Computed values

1. amorphous Ga-Zn mixed oxide with a molar Ga-to-Zn ratio of 1:1, Ga atom (neighbours O at 1.80, 1.84, 1.87 and 1.91 Å; nearest metal Zn at 3.09 Å; 4.81 Å from the defect) at an O vacancy holding one H (charge 0; as H on metal; the missing O was bonded to 3 Ga; nearest metals Ga at 1.6 Å, Ga at 2.0 Å, Ga at 2.1 Å, Zn at 3.2 Å and Zn at 3.3 Å): HSE06 on r²SCAN geometries (remark: not checked against measurements; a learned potential made the glass; it may ionize in a larger cell; this method's Ga and In couplings were 30 to 70% too small in two measured radicals; the isotropic part lacks core polarization; this form is never the stable one in HSE06) ⁶⁹Ga isotropic hyperfine coupling constant 31.4 MHz, smallest-magnitude principal value of the ⁶⁹Ga hyperfine tensor 29.5 MHz, principal ⁶⁹Ga HFCC (middle in magnitude) 29.9 MHz, ⁶⁹Ga HFC tensor principal value of greatest magnitude 34.9 MHz